First-principles data

| formula | system | functional | remark | result |
|---|---|---|---|---|
| amorphous HfSiO4 | reaction Hf-O + H2O → Hf-OH + H-O of one molecule with one Hf-O bond, at one 1.98 Å bond picked as typical, with the attacked Hf bonded to 6 O, and the leaving O to 1 Si and 1 Hf at an angle of 134° to the bond, with the molecule beside it, before it reacts | r2SCAN+rVV10 | a learned potential made the glass; other bonds change too | Bader effective charge of the Hf being attacked 2.70 e; partial charge (Bader) on the leaving O -1.49 e; net Bader charge on the reacting molecule's O -1.31 e; Bader charge on the transferred H atom 0.68 e |
| amorphous Hf2Si2O5N2 | reaction Hf-N + HF → Hf-F + H-N of one molecule with one Hf-N bond, at one 2.09 Å bond picked for a low transition state, with the attacked Hf bonded to 3 O and 3 N, and the leaving N to 1 Si and 2 Hf at angles of 111° and 122° to the bond, in the product | r2SCAN+rVV10 | a learned potential made the glass; other bonds change too; the molecule falls apart with no barrier; the attacked bond doesn't fully break | Bader effective charge of the Hf being attacked 2.63 e; partial charge (Bader) on the leaving N -1.78 e; net Bader charge on the reacting molecule's F -0.75 e; Bader charge on the transferred H atom 0.43 e |
| HfO₂ with an amorphous structure | reaction Hf-O + HCl → Hf-Cl + H-O of one molecule with one Hf-O bond, product of attack at the Hf of one HfO7 unit, on a typical 2.1 Å bond whose leaving O was shared by 3 Hf at 110° and 118° to it | r2SCAN+rVV10 | a learned potential made the glass; other bonds change too; the molecule falls apart with no barrier; the attacked bond doesn't fully break | Bader effective charge of the Hf being attacked 2.63 e; partial charge (Bader) on the leaving O -1.35 e; net Bader charge on the reacting molecule's Cl -0.69 e; Bader charge on the transferred H atom 0.64 e |